1. a-InGaZnO (In:Ga:Zn = 5:1:3), In atom (with a share of the trapped electrons; neighbours O at 2.15, 2.15, 2.22 and 2.28 Å; nearest metal Ga at 2.67 Å; 2.69 Å from the defect) at interstitial H (charge -1; as a hydroxyl; nearest metals Ga at 2.4 Å, In at 2.4 Å, In at 2.7 Å, Ga at 2.9 Å and In at 2.9 Å): r2SCAN meta-GGA (remark: not checked against measurements; a learned potential made the glass; the structure isn't a minimum in HSE06; metals trap two of the electrons, and in HSE06 such forms are almost never as stable as charge +1; includes a lasting rearrangement of the glass; without the cell's charged background, about 0.2 eV higher per unit of positive charge; with the core hole its sign may differ) initial-state In 1s core-level shift (CLS) from the mean In binding energy in the defect-free film 0.56 eV, initial-state ΔBE(In 1s) vs. the same atom without the defect 0.58 eV